Calculated properties

Q: What does HSE06 give for C_N in orthorhombic Ga1 N1 Zr3 [Cmcm, orthorhombic] (1 out of 6)?
A: The substitution energy is 1.79 eV.

Task: estimate the r2SCAN+SOC result for Re_V in A15 V3Ge [Pm-3n, cubic] (1 out of 24).
Answer: substitution energy -0.29 eV

Q: What does PBEsol give for Au_Sn (3-fold site) in monoclinic O4 Sn3 [P2_1/c, monoclinic] (1 out of 12) (remark: doubtful: it includes the strain energy of another functional's geometry)?
A: The substitution energy is 4.30 eV.

Q: What does rVV10 give for Si_Sb (next to 3 Ag) in hexagonal Ag1 Au1 Ba2 Sb2 [P-6m2, hexagonal] (1 out of 8) (remark: doubtful: it includes the strain energy of another functional's geometry)?
A: The substitution energy is 1.50 eV.

Task: estimate the PET-OMat-S (machine-learned potential) result for Zr_La in tetragonal La1 O1 P1 Ti1 [P4/nmm, tetragonal] (1 out of 8).
Answer: substitution energy 1.14 eV

Task: estimate the PBEsol result for Ga_Au in cubic Au1 Ni3 O1 [Pm-3m, cubic] (1 out of 7).
Answer: substitution energy -0.91 eV

Task: estimate the SCAN+rVV10 result for Ge substituting for Sn (site 1 of 2) in MgSnO2 [Pmm2] (1 in 6) (remark: doubtful: the cell isn't fully relaxed).
Answer: substitution energy 0.51 eV

Q: What does optPBE-vdW give for Mo_Nb (15-fold site) in orthorhombic Cu3 Nb4 [Cmmm, orthorhombic] (1 out of 16) (remark: doubtful: it includes the strain energy of another functional's geometry)?
A: The substitution energy is 0.42 eV.

Task: estimate the rev-vdW-DF2 result for Li_Zn in trigonal Ca3 Cu2 Sb4 Zn2 [P-3m1, trigonal] (1 out of 6) (remark: doubtful: it includes the strain energy of another functional's geometry).
Answer: substitution energy -0.98 eV

Q: What does LDA give for C_N in orthorhombic N2 P1 Zr4 [Cmcm, orthorhombic] (1 out of 8) (remark: doubtful: it includes the strain energy of another functional's geometry)?
A: The substitution energy is 2.41 eV.

Task: estimate the HSE06 result for N_O (next to 1 Mg, 2 Sn and 1 Zn) in monoclinic Mg1 O8 Sn2 Zn3 [C2/m, monoclinic] (1 out of 16) (remark: doubtful: it includes the strain energy of another functional's geometry).
Answer: substitution energy 5.03 eV

Q: What does PET-OMAD-S (machine-learned potential) give for Be_Pt in tetragonal Pt [I4/mmm, tetragonal] (1 out of 36)?
A: The substitution energy is -1.24 eV.